SrCuAsF (space group P4/nmm, No. 129) by HSE06 => formation energy per atom -1.84 eV per atom
RbCdIrI2Br2Cl2 (space group P1, No. 1) by PBEsol => formation energy per atom -0.93 eV per atom